First-principles data

With optB86b-vdW, we obtain for Sn3Pt2S8Se2 (P3m1) a volume per atom of 22 Å3/atom. With SOGGA, we obtain for ScTiMo4 (F-43m) a volume per atom of 17 Å3/atom.